{"compound": "AlBN2", "space_group": "No. 156", "system": "neutral missing boron atom (site 2 of 2), 32-atom supercell, -2% in-plane biaxial strain, (0001)-oriented in the ordered crystal's frame, pure-element reservoirs", "method": "DFT-r2SCAN", "remark": "doubtful: it includes the strain energy of another functional's geometry", "ΔE_f [eV]": 7.16}
{"compound": "rhombohedral lanthanum oxide fluoride", "system": "neutral missing fluorine atom, 24-atom host supercell, chemical potentials taken from the elemental phases", "method": "WC", "remark": "doubtful: it includes the strain energy of another functional's geometry", "ΔE_f [eV]": 6.61}
{"compound": "ordered Ge0.5Si0.5O2", "space_group": "No. 9", "system": "neutral missing germanium atom (site 1 of 2), 24-atom host supercell, chemical potentials taken from the elemental phases", "method": "DFT-PBE", "ΔE_f [eV]": 11.57}
{"compound": "Cd3SSe2", "space_group": "P3m1", "system": "neutral Cd vacancy (site 3 of 6), 36-atom cell, from the pure elements", "method": "DFT-PBEsol", "ΔE_f [eV]": 3.89}
{"compound": "GaAlNP", "space_group": "No. 160", "system": "neutral missing phosphorus atom, 28-atom host supercell, chemical potentials taken from the elemental phases", "method": "DFT-PBE", "ΔE_f [eV]": 1.66}
{"compound": "ordered CoGe0.25Si0.75", "space_group": "No. 146", "system": "neutral silicon on the cobalt site (next to 6 Co, 1 Ge and 6 Si), 32-atom host supercell, chemical potentials taken from the elemental phases", "method": "SevenNet-0 (machine-learned potential)", "ΔE_f [eV]": 2.42}
{"compound": "Cd2PCl", "space_group": "No. 160", "system": "neutral missing chlorine atom, 28-atom host supercell, chemical potentials taken from the elemental phases", "method": "DFT-PBE", "remark": "doubtful: it includes the strain energy of another functional's geometry", "ΔE_f [eV]": 2.32}
{"compound": "RuNiSi2", "space_group": "No. 31", "system": "neutral missing ruthenium atom, 32-atom host supercell, chemical potentials taken from the elemental phases", "method": "DFT-PBE", "ΔE_f [eV]": 2.73}